Calculated properties

1. amorphous InGaZnO4 of low density (5.53 g/cm³), Ga atom (bonded to 4 O; to 5 O without the defect; 2.24 Å from the defect) at an O vacancy (charge +2; the missing O was bonded to 2 Ga and 3 Zn; nearest metals Zn at 2.1 Å, Ga at 2.2 Å, Zn at 2.4 Å, Zn at 2.4 Å and Ga at 2.8 Å): LAK on r²SCAN geometries (remark: such values missed their lab check; a learned potential made the glass; includes a lasting rearrangement of the glass) quadrupole coupling C_Q of ⁷¹Ga -17.3 MHz
2. amorphous Ga2O3, Ga atom (bonded to 4 O; 3.46 Å from the defect) at an O vacancy holding two H (charge 0; as two H on metals; the missing O was bonded to 3 Ga; nearest metals Ga at 1.7 Å, Ga at 1.9 Å, Ga at 2.1 Å, Ga at 2.9 Å and Ga at 3.2 Å): r2SCAN (remark: such values missed their lab check; a learned potential made the glass) quadrupole coupling C_Q of ⁷¹Ga -17.2 MHz, field-gradient asymmetry η 0.20